| Crystal | Space group | System | Functional | Remark | Result |
|---|---|---|---|---|---|
| Mg3B7O13F | R3c | at 600 K | r²SCAN | - | lattice thermal conductivity 7.3 W/(m K); isotopically pure lattice thermal conductivity 7.4 W/(m K); lattice thermal conductivity in 100 nm grains 5.3 W/(m K); lattice thermal diffusivity 2.0 mm²/s; isochoric heat capacity 3.66 MJ/(m³ K); heat capacity weighted anharmonic linewidth percent of frequency 1.8 |
| K2CuVSe4 | Fddd | - | r2SCAN + spin-orbit coupling | The undoped crystal's own electrons and holes change the coefficient by 10 μV/K or more up to 10¹⁸ per cm³ at 900 K, and the second set's often at heavier doping and lower temperature too. Those values hang on the gap, and on giving electrons and holes the same relaxation time. r2SCAN usually makes a gap too narrow. HSE06 gives these bands a gap of 1.89 eV | undoped conductivity over relaxation time (600 K) 0.00017 ×10¹⁸ per Ω m s; undoped conductivity over relaxation time (900 K) 0.011 ×10¹⁸ per Ω m s |